Computed values

Crystal & Symmetry & Case & lab value & Theory & Remark & Result \\
\hline
trigonal TaW$_{3}$Se$_{7}$Te & P3m1 & substitutional Mo on the W site (MoW) (site 1 of 3), x_Mo = 16.7% & - & r²SCAN+D3(BJ) & doubtful: the cells may be in different spin or electronic states, so their differences needn't come from the stated change & DOS within ~0.4 eV of E$_{F}$ 0.191 states/eV per atom \\
hexagonal intermetallic Co$_{3}$PtNi$_{3}$ & P6$_{3}$/m & - & - & MACE-MPA-0 (machine-learned potential) & - & bulk elastic modulus 218 GPa \\
SrSnS2 & Pmn21 & neutral Sn vacancy, 32-atom cell & - & HSE06 hybrid DFT & - & mean radial shift ⟨Δr⟩ of the defect's first neighbours (negative if inward) 0.113 Å; greatest distance moved by any host atom 0.782 Å \\
TmVO4 & I41/a & - & - & optB86b-vdW+U+SOC & - & magnetic moment per atom 0.3 μB per atom \\
cubic intermetallic CrAg$_{7}$ & Fm-3m & neutral Ag monovacancy (VAg) (next to 10 Ag and 2 Cr), chromium-rich, 32 atoms/cell & - & DFT (PBEsol) & - & defect formation enthalpy ΔH$_{f}$ 1.4 eV \\
cubic intermetallic TiTaWAl & F-43m & - & - & r²SCAN+SOC & - & volume per atom 16 Å³ per atom \\
trigonal zirconium tantalum aluminum carbide ZrTa$_{3}$Al$_{2}$C$_{2}$ & P3m1 & neutral Zr monovacancy (VZr), supercell size: 32 atoms, reference: pure elements & - & mBEEF & doubtful: it includes the strain energy of another functional's geometry & defect formation enthalpy ΔH$_{f}$ 4.3 eV \\
NiSbS & P213 & - & a = 5.881 Å (ullmannite), density 6.6 g/cm³ (ullmannite) & r2SCAN meta-GGA & - & unit-cell edge length a 5.929 Å; crystallographic density D$_{x}$ 6.773 g/cm^3; average nearest-neighbor distance 2.432 Å; smallest interatomic separation 2.380 Å \\
orthorhombic calcium magnesium oxide CaMg$_{3}$O$_{4}$ & Pmmm & neutral interstitial O (O$_{i}$), supercell size: 32 atoms, reference: pure elements & - & BEEF-vdW & - & defect formation enthalpy ΔH$_{f}$ 0.7 eV \\
trigonal cesium sodium cadmium antimonide CsNaCd$_{2}$Sb$_{2}$(11-20) slab & P-3m1 & 9.7 Å thick film & - & DFT (PBEsol) & - & E$_{vac}$ − E$_{CBM}$ 2.9 eV \\
orthorhombic zinc phosphide ZnP$_{2}$(1 0 0) slab & Pna2$_{1}$ & 13.8 Å thick film & - & r²SCAN+D3(BJ) & - & valence band maximum below the vacuum level 5.2 eV \\
rock-salt NaH(0 0 1) slab & - & 14.3 Å thick film & - & DFT-LDA & - & E$_{vac}$ − E$_{CBM}$ 1.1 eV \\
orthorhombic intermetallic CaCoGa$_{4}$ & Pmma & neutral Co monovacancy (VCo), supercell size: 24 atoms, reference: pure elements & - & PET-OMat-S (machine-learned potential) & - & defect formation enthalpy ΔH$_{f}$ 1.1 eV \\
hafnium titanium telluride Hf$_{2}$TiTe$_{6}$ & - & neutral Te monovacancy (VTe) (next to 3 Hf) in a sheet, supercell size: 27 atoms, reference: pure elements & - & DFT (PBEsol) & - & defect formation enthalpy ΔH$_{f}$ 2.6 eV \\
rhombohedral Cd$_{3}$Zn$_{5}$Se$_{4}$Te$_{4}$ & R3m & - & - & HSE12 & - & calculated maximum bandgap in the neighbourhood of the Fermi energy 1.200 eV; calculated HOMO-LUMO gap 1.200 eV \\
tetragonal intermetallic CaHfZrIr$_{2}$ & I-4m2 & - & - & SevenNet-0 (machine-learned potential) & - & volume per atom 22 Å³ per atom \\